r2SCAN run on ordered ZnSn0.5Si0.5P2 in I-4, Se substitutional on P, 1 out of 16 finished: substitution energy = 0.72 eV
WC run on FeAl3Si2 in Pbcn, Os substituting for Fe, 1 in 4 (remark: doubtful: it includes the strain energy of another functional's geometry) finished: substitution energy = -0.10 eV
vdW-DF2 run on LaYAgCu in P4mm, Zn substitutional on Cu, 1 out of 8 (remark: doubtful: it includes the strain energy of another functional's geometry) finished: substitution energy = -0.17 eV
r2SCAN run on RaPdO3 in P6_3mc, Ag substitutional on Pd, 1 out of 6 finished: substitution energy = 2.82 eV
HSE06 run on Sc2CuSe4 in I4_1/amd, Cl substitutional on Se, 1 out of 16 finished: substitution energy = -1.80 eV
r2SCAN run on CuGa3As2Se2 in P-4m2, S substitutional on As, 1 out of 8 finished: substitution energy = 0.49 eV
r2SCAN run on Mo2Ga2C in P6_3/mmc, Al substitutional on Ga, 1 out of 16 finished: substitution energy = 0.01 eV
r2SCAN run on Pd2AuCu3 in P4/mmm, Zn substitutional on Pd, 1 out of 8 finished: substitution energy = -0.12 eV